r2SCAN meta-GGA gives monoclinic KNaZnO2 (C2/c, monoclinic) a ΔE_hull of 0.0 meV atom⁻¹, an E_coh per atom of 3.34 eV atom⁻¹ and a mass density of 3.55 g/cm^3.